Ba₃YIn₂O₄ (P2₁/m) | DFT-PBEsol | G-modulus: 27 GPa | Young modulus: 68 GPa
diplatinum silicide (Pt₂Si) (I4/mmm) | DFT-r2SCAN | G-modulus: 76 GPa | Young modulus: 205 GPa
Hf₉N₈Te₈ (Pmm2) | DFT-r2SCAN | G-modulus: 35 GPa | Young modulus: 82 GPa
Y₅Ru₃ (P4/ncc) | DFT-r2SCAN | G-modulus: 32 GPa | Young modulus: 84 GPa
Rb₂InGaF₆ (Fm3̄m) | DFT-r2SCAN | G-modulus: 11 GPa | Young modulus: 29 GPa
V₇S₁₅ (P1̄) | r2SCAN+rVV10 | G-modulus: 30 GPa | Young modulus: 74 GPa
AgCdZnTe3 (C2/m) | r2SCAN+rVV10 | G-modulus: 14 GPa | Young modulus: 37 GPa
RuRh2 (R-3m) | DFT-r2SCAN | G-modulus: 171 GPa | Young modulus: 431 GPa
HfGe (I4₁/amd) | DFT-r2SCAN | G-modulus: 63 GPa | Young modulus: 163 GPa
Co₂Al₉ (P2₁/c) | DFT-r2SCAN | G-modulus: 83 GPa | Young modulus: 201 GPa
PrNiIn2 (Cmcm) | DFT-r2SCAN | G-modulus: 38 GPa | Young modulus: 99 GPa
RbCuSiTe₂Se (C222₁) | r2SCAN+rVV10 | G-modulus: 10 GPa | Young modulus: 25 GPa
Hf₂N₂Te (P6₃/mmc) | DFT-r2SCAN | G-modulus: 69 GPa | Young modulus: 179 GPa
Ti₂SnSb₃ (Fmm2) | DFT-r2SCAN | G-modulus: 48 GPa | Young modulus: 122 GPa
Fe₃AlSi₂ (P4/mmm) | DFT-r2SCAN | G-modulus: 154 GPa | Young modulus: 383 GPa
matlockite (lead fluorochloride) (P4/nmm) | r2SCAN+rVV10 | G-modulus: 23 GPa | Young modulus: 61 GPa